Simulation summary

Pt4Si (space group P4/mmm, No. 123) by DFT-r2SCAN => volume 15.4 Å³ per atom